Computed values

With r²SCAN, we obtain for Ti<sub>2</sub>ScN<sub>2</sub> (Immm) a resistivity at 300 K of 26.5 μΩ cm.

With r²SCAN, we obtain for Zr<sub>5</sub>ScN<sub>6</sub> (C2/m) a resistivity at 300 K of 18.2 μΩ cm.